Computed values

Formula; System; Theory; Angle of the motion from the c axis (for the defect's B) [degrees]
GaN; pair made of a B substitutional on Ga and a Mn substitutional on Ga, charge 0, C1 symmetry, local vibrational mode: the 6th highest of 9, in a phonon gap; r2SCAN; 84